Computed values

iridium [#225], cleavage fracture on a (111) plane decorated with Y_Ir substitutional defects, Γ_Y = 3.91 nm⁻² (1 per 4 primitive 2D cells), cell charge q = 0, cleaved between atomic planes spaced by 2.22 Å by r2SCAN (remark: not checked against measurements) => change in work of separation per Y solute atom vs. the undoped crystal, without surface relaxation -0.64 eV, maximum traction under rigid separation 36.4 GPa, relative change in cohesive strength (peak traction) vs. the pure crystal -14.2 %